Formula & Symmetry & Functional & Remark & Enthalpy of formation [eV/atom] \\
\hline
Al4S2Se3Te & Pm & r2SCAN+D3(BJ) & - & -0.9 \\
LuLiF$_{4}$ & #13 & DFT-PBEsol & - & -3.7 \\
AgBa2Fe2N3 & Cc & DFT-PBEsol & - & -0.5 \\
Na2LiFeH6 & Fm-3m & PET-OMat-S (machine-learned potential) & - & -0.2 \\
RuSr$_{2}$S$_{4}$ & #139 & DFT (r2SCAN) & - & -1.3 \\
ordered Hf$_{0.5}$Ti$_{0.5}$S$_{2}$ & #12 & rev-vdW-DF2 & - & -1.6 \\
Pd$_{4}$Au & #71 & DFT (r2SCAN) & - & 0.0 \\
RhIrMnTa & #119 & hybrid DFT (HSE06) & doubtful: it relaxed to a cell whose proportions differ from the given one's by over 8% & -0.7 \\